We ran LAK on r2SCAN geometries on an O atom (bonded to 4 In; to 3 In without the defect; 3.71 Å from the defect) at interstitial H (charge -1; as a hydroxyl; nearest metals In at 2.6 Å, In at 2.7 Å, In at 3.0 Å, In at 3.2 Å and In at 3.2 Å) in glassy In2O3 (remark: such values missed their lab check; a learned potential made the glass; it may ionize in a larger cell; metals trap two of the electrons, and in HSE06 such forms are almost never as stable as charge +1; includes a lasting rearrangement of the glass) and found that its ¹⁷O C_Q is 2.54 MHz.

When the ligand transfer O* + SOCl2 → O-SOCl* + Cl*, which hands Cl to a top Cu atom (originally bonded to 1 O) on Cu2O (111) surface, no adsorbates (periodic surface cell, 1.24 nm² in area) is calculated with RPBE//r2SCAN+rVV10 (remark: not checked against measurements; a higher saddle may lie on the way; a lower path may exist; its electronic state is in doubt; the path was followed in a higher electronic state; the saddle covers only a later part of the step; the saddle may be that of another motion), the transition-state energy relative to the initial state of the path is 0.54 eV.

When O_i in low-density a-InGaZnO4 (ρ = 5.24 g/cm³) (at a site where it rests at charge 0 as a peroxide ion, with O bonded to Ga at 1.93 Å, In at 2.14 Å, and O bonded to In at 2.24 Å, Zn at 2.31 Å, In at 2.31 Å) is calculated with HISS (remark: a learned potential made the glass; not checked against measurements, and a related check on crystals missed; a single hole may be bound too weakly; one site in one model), the E_CBM - E(0/-) is 0.84 eV, the E_CBM - E(-/2-) is 1.33 eV, the E(0/-) - E_VBM is 2.44 eV and the E(-/2-) - E_VBM is 1.96 eV.

We ran HISS on a single water molecule incorporated molecularly or as two hydroxyl groups in amorphous indium gallium zinc oxide (In:Ga:Zn = 3:2:1) (at a site beside a void where it rests at charge 0 as two hydroxyls, with O bonded to Ga at 1.85 Å, In at 2.07 Å, and O bonded to Ga at 1.98 Å, In at 2.22 Å, In at 2.53 Å) (remark: a learned potential made the glass; not checked against measurements, and a related check on crystals missed; one site in one model) and found that its E(2 OH) − E(intact molecule) is -0.68 eV.

We ran PBEsol ΔSCF on r2SCAN+rVV10 geometries on a C atom (in C3H7Si; bonded to 2 H, C and Si) of reacted Si(nPr)Cl3 (split into C3H7Si (on Mo) and 3 × Cl (on Mo)) on bare Mo(110) (coverage 0.89 per nm²) (remark: not checked against measurements; other products may be lower) and found that its core-level C 1s binding-energy shift (relative to C bonded to 2 H, C and Si in gaseous Si(nPr)Cl3, after adding the adsorbate-free surface's work function) is -2.01 eV.

We ran PBE0-D3(BJ) on r2SCAN+rVV10 geometries on one He atom in ZrO2 with an amorphous structure (at the bottleneck of one simulation cell, within a ring of 4 Zr and 4 O, centered 1.55 Å from the nearest atom of the unperturbed glass, shortest contact He···O 2.03 Å) (remark: not checked against measurements; a learned potential made the glass; bonds of the glass change) and found that its permeation barrier (highest point on the lowest-barrier path through the glass, relative to the free gas) is 1.64 eV and its migration barrier from the lowest-energy site to the highest saddle point on the most favorable path through the glass is 1.29 eV.

When an O atom (neighbours Ga at 1.89 Å (which has 4 O), Ga at 1.91 Å (5 O), Zn at 2.14 Å (4 O), In at 2.29 Å (6 O)) in In-Ga-Zn oxide (amorphous, 1:2:1 metal atomic ratio) (defect-free, melt-quenched sample 3) is calculated with LAK ΔSCF on r2SCAN geometries (remark: not checked against measurements; a learned potential made the glass), the oxygen 1s core-level binding energy minus its mean value in the film without defects is 0.62 eV.

We ran RPBE on r2SCAN+rVV10 geometries on one Zn atom on a free-standing 1H-MoS2 monolayer with an S tetravacancy, two adjacent sites vacant in both the top and bottom faces (remark: the same calculation in r2SCAN+rVV10 missed its lab check) and found that its E_ads at the most favorable site, referenced to the isolated atom, positive for binding is 0.30 eV, its saddle-point energy for permeation relative to the free atom is 1.74 eV, its ΔE at the most stable site, relative to an adatom on the defect-free sheet is -0.45 eV and its transition-state energy for passing through the sheet, relative to an adatom on the pristine sheet is 1.59 eV.

We ran r2SCAN ΔSCF on an O atom (neighbours In at 2.05 Å (which has 5 O), In at 2.08 Å (5 O), In at 2.20 Å (6 O); 2.98 Å from the defect) at an O vacancy (charge +2; the missing O was bonded to 1 In, 1 Ga and 2 Zn; nearest metals Zn at 2.0 Å, Zn at 2.3 Å, In at 2.6 Å, Ga at 2.6 Å and In at 3.3 Å) in In-Ga-Zn oxide (amorphous, 3:1:2 metal atomic ratio) (remark: not checked against measurements; a learned potential made the glass; without the cell's charged background, about 0.2 eV higher per unit of positive charge) and found that its oxygen 1s core-level binding energy minus its mean value in the film without defects is -0.47 eV.

When a Ga atom (bonded to 4 O; to 5 O without the defect; 3.69 Å from the defect) at an O vacancy holding one H (charge -1; as H on metal; the missing O was bonded to 2 Ga and 2 Zn; nearest metals Ga at 1.4 Å, Ga at 1.7 Å, Ga at 2.1 Å, Ga at 3.0 Å and Ga at 3.6 Å) in amorphous gallium-zinc oxide (5:1 Ga:Zn) is calculated with LAK on r2SCAN geometries (remark: such values missed their lab check; a learned potential made the glass; metals trap two of the electrons, and in HSE06 such forms are almost never as stable as charge +1), the ⁷¹Ga QCC (C_Q) is -18.5 MHz.

We ran r2SCAN on an In atom (bonded to 6 O; 2.60 Å from the defect) at interstitial H (charge +1; as a hydroxyl; nearest metals In at 2.6 Å, In at 2.6 Å, Ga at 2.7 Å, In at 3.1 Å and Zn at 3.2 Å) in In-Ga-Zn oxide (amorphous, 10:1:1 metal atomic ratio) (remark: not checked against measurements; a learned potential made the glass; without the cell's charged background, about 0.2 eV higher per unit of positive charge; with the core hole its sign may differ) and found that its In 1s binding energy shift without final-state effects, relative to the In average in the defect-free film is 0.14 eV and its In 1s binding energy shift in the initial-state approximation, relative to the same atom without the defect is 0.22 eV.

We ran rev-vdW-DF2 on r2SCAN+rVV10 geometries on single Ti atom on freestanding pristine monolayer InSe (remark: the same calculation in r2SCAN+rVV10 missed its lab check; a lower state that displaces an atom of the sheet isn't counted) and found that its E_ads at the most favorable site, referenced to the isolated atom, positive for binding is 3.07 eV.

We ran r2SCAN on Ge hopping between interstitial positions in rock-salt magnesium oxide (path: the lowest for long-range travel within one plane, charge 0) (remark: not checked against measurements) and found that its migration energy barrier is 0.39 eV, its volume of migration, defined as +∂Em/∂p is 1.5 Å³, its rate of change of the diffusion barrier with equibiaxial tensile strain in the (001) plane, lowest value over orientations is -172 meV/%, its highest slope of migration energy vs. tensile biaxial strain in the (001) plane among hop orientations is 53 meV/%, its lower limit over orientations of the slope of hopping barrier versus tensile strain, uniaxial loading along [110] is -113 meV/% and its (∂Em/∂ε)_max over orientations, uniaxial stress along [110], tension positive is 120 meV/%.

We ran transition-state theory on ωB97M-V//r2SCAN+rVV10 on the reaction Si3H8(g) + H* → SiH3* + Si2H6(g) (exchange with a surface group; the molecule's Si atom gives one of its own H atoms to the leaving group, and takes the surface's) at a surface Si atom at a step's edge on stepped H-covered Si(001)-(2×1) with SB steps of the nonrebonded type (slab model with a 4.73 nm² lateral cell) (remark: not checked against measurements) and found that its log10 of the rate coefficient in s⁻¹ for crossing the barrier out of the adsorbed state at 800 °C is 4.8 and its log10 of the rate coefficient in s⁻¹ for crossing the barrier out of the adsorbed state at 1000 °C is 6.0.

When bis(ethylcyclopentadienyl)ruthenium adsorbed on a full inhibitor layer of acetylacetone (enol) (bound by Hacac → C5H7O2* + ½ H2; 3.4 per nm²) on bare (100) face of TiN (1.78 nm² of surface per supercell) is calculated with r2SCAN+rVV10 (remark: its electronic state is in doubt), the minimum C(molecule)–H(inhibitor) distance is 2.70 angstrom, the height of the precursor Ru atom above the topmost heavy atom of the undisturbed layer is 4.3 angstrom and the net Bader charge on the adsorbed molecule is 0.00 e.

We ran transition-state theory on HSE06-D3(BJ)//r2SCAN+rVV10 on the reaction Ge2H6(g) → GeH3* + GeH3* (dissociative adsorption) at the two atoms of one dimer (bare Ge and bare Ge) on Ge(001)-(2×1):H surface, apart from the reacting sites (slab model with a 2.56 nm² lateral cell) (remark: r2SCAN+rVV10 missed its lab check on barriers) and found that its log10 of the number of barrier crossings per second per free site from the gas at 1 Torr, 300 °C is -0.6, its log10 of the number of barrier crossings per second per free site from the gas at 1 Torr, 400 °C is -0.3, its log10 of the number of barrier crossings per second per free site from the gas at 1 Torr, 500 °C is 0.0, its log10 of the rate coefficient in s⁻¹ for crossing the barrier out of the adsorbed state at 300 °C is 4.5, its log10 of the rate coefficient in s⁻¹ for crossing the barrier out of the adsorbed state at 400 °C is 5.7 and its log10 of the rate coefficient in s⁻¹ for crossing the barrier out of the adsorbed state at 500 °C is 6.6.

When the band of the skeletal bend at C bonded to As and three C (mixed with the C-C stretch of CH3 bonded to C; rock of CH3 bonded to C; the highest in wavenumber of 3 such; 2 modes per cell) at the reacting site after the step AsH2C(CH3)3(g) → AsHC(CH3)3* + H* (at two bonded surface atoms (bare Al and bare As)) on clean AlAs(110) (computational cell 1.4 nm² in area) is calculated with r2SCAN+rVV10 (remark: the product may have lower forms), the weight of the assigned motion in the band is 45 %.

When the gas-phase TS connecting the reactants Si(OCH3)3(CH2CH2CH3) and C6H5OH with the products Si(OCH3)2(OC6H5)(CH2CH2CH3) and CH3OH (singlet path; second reactant: a molecular model of a phenolic hydroxyl; surface modeled: an oxidised carbon mask, or a resist) is calculated with ωB97X-D3(BJ), the abs(ν_imag) is 276 1/cm and the Σq_Hirshfeld (atoms of reactant 1) is 0.09 e.

We ran binary-encounter-Bethe (BEB) theory on Hartree-Fock orbitals with an ωB97M-V threshold on gaseous SeCl(NEtMe) (name: chloro(ethylmethylamido)selenium) (remark: not checked against measurements) and found that its total ionisation cross section σ_ion for 10 eV electrons is 0.317 Å², its total ionisation cross section σ_ion for 12 eV electrons is 0.937 Å², its total ionisation cross section σ_ion for 15 eV electrons is 2.60 Å², its total ionisation cross section σ_ion for 20 eV electrons is 6.35 Å², its total ionisation cross section σ_ion for 30 eV electrons is 11.8 Å² and its total ionisation cross section σ_ion for 50 eV electrons is 16.2 Å².

We ran ωB97X-D3(BJ) on gaseous RhCl(CO)⁺ (doublet, cation of: carbonylchlororhodium) and found that its zero-point energy is 0.253 eV.

We ran PBE0-D3(BJ)//ωB97X-D3(BJ) on the loss of OH from C(OH)2 to give C(OH) in the gas phase (remark: not checked against measurements) and found that its 0 K bond dissociation energy is 4.61 eV.

When wurtzite AlN with Mg on 8.33% of the cation sites and Ti on 8.33% of the cation sites ((0001) film at +3% biaxial strain, one quasi-random Al40Mg4Ti4N48 cell) is calculated with r2SCAN+rVV10, the average Born effective charge of Al perpendicular to the c axis is 2.59 e, the mean Z*33 of Al (3 ∥ c) is 2.80 e, the average Born effective charge of Mg perpendicular to the c axis is 1.82 e, the mean Z*33 of Mg (3 ∥ c) is 2.17 e, the average Born effective charge of Ti perpendicular to the c axis is 3.40 e and the mean Z*33 of Ti (3 ∥ c) is 4.00 e.

We ran PBEsol on a (100) superlattice of rutile TiO2 and SnO2 (1 and 3 cation planes in turn, stress-free, space group P2, the ideal rutile cell's axes) (remark: the same calculation in PBEsol on the r2SCAN+rVV10 structure missed its lab check) and found that its ε∞,aa is 4.85, its optical dielectric constant along the b axis is 4.86 and its ε∞ along c is 5.31.

When SiF4 adsorbed on Si-terminated ZrSi2(021) (axes c < a < b) is calculated with optB88-vdW//rev-vdW-DF2 (remark: the same calculation in rev-vdW-DF2 missed its lab check), the adsorption energy (negative values indicate binding) is -0.28 eV and the ΔEf (vs. HF(g), SiH4(g), H2(g)) is -5.64 eV.

We ran PBEsol (partly with r2SCAN force constants) + T-matrix and Boltzmann transport on an As-on-Si substitution in β-silicon nitride (charge state -1, off-site As (interstitial–vacancy-like), free-carrier scattering neglected, defect concentration 1×10²⁰ cm⁻³, directionally averaged) (remark: the same calculation in r2SCAN missed its lab check on dopants that give free carriers; may not be converged in the phonon mesh; this method makes the pure crystal's conductivity far too high) and found that its lattice thermal conductivity κL at 300 K in the mass-only approximation for defect scattering is 100 W m-1 K-1.

When the jump of one host Al atom into a neighboring Al vacancy in Al2La in Fd-3m (2.88 Å jump with fractional vector 0, 0.25, 0.25) is calculated with RPBE (remark: not checked against measurements), the activation barrier for the jump is 0.81 eV.

We ran ωB97M-V/SMD//B3LYP-D4 on Si-O cleavage by aqueous HF/HCl in a SiF3-OSi(OH)3 cluster representing SiO2 (3 additional explicit water molecules, 1 M preassociated etchant, associative pathway) (remark: this method missed its lab check) and found that its ΔG(TS4) vs. separated reactants (Si–O cleavage, 25 °C) is 20.0 kJ/mol and its Gibbs free energy of the product complex relative to the separated reactants at 25 °C is 16.0 kJ/mol.

We ran transition-state theory on PBE0-D3(BJ) on the gas-phase reaction W(OMe)6 + H2O → W(OH)(OMe)5 + MeOH (remark: not checked against measurements; the barrier from the reactants' complex may be much higher) and found that its log10 of the reaction frequency per molecule (s⁻¹) in 100 Pa of co-reactant at 200 °C is -5.9, its log10 of the reaction frequency per molecule (s⁻¹) in 100 Pa of co-reactant at 300 °C is -4.7 and its log10 of the reaction frequency per molecule (s⁻¹) in 100 Pa of co-reactant at 400 °C is -3.7.

We ran PBE0-D3(BJ)//ωB97X-D3(BJ) on the gas-phase dissociative ionization e⁻ + TeCl(OiPr) → Te(OiPr) + Cl⁺ + 2 e⁻ (remark: not checked against measurements) and found that its reaction threshold energy from thermochemistry at 0 K is 15.73 eV.

We ran CCSD(T)//ωB97X-D3(BJ) on gaseous TiMeF2 (name: difluoro(methyl)titanium) (remark: not checked against measurements) and found that its ionisation energy (vertical) is 8.80 eV and its adiabatic ionisation potential (AIP) is 8.36 eV.

When the gas-phase reaction GaH2(OMe) → GaH(OMe) + H is calculated with ωB97M-V//PBE0-D3(BJ) (remark: not checked against measurements), the DH_298 (bond dissociation enthalpy) is 332.6 kJ/mol, the reaction Gibbs free energy at 298 K and 1 bar is 297 kJ/mol, the reaction Gibbs free energy at 500 K and 1 bar is 273 kJ/mol and the reaction Gibbs free energy at 700 K and 1 bar is 248 kJ/mol.

When PbCdLi2 in F-43m (r2SCAN-relaxed structure) is calculated with r2SCAN + spin-orbit coupling + Boltzmann transport with a constant mean free path (remark: the same calculation in r2SCAN missed its lab check; the lattice has imaginary phonons at 295 K in one or more functionals), the apparent carrier concentration from the magnitude of the mean Hall coefficient at 295 K is 0.147 ×10²² cm⁻³ and the Hall mobility at 295 K divided by the mean free path in nm is 6.81 cm2/V·s.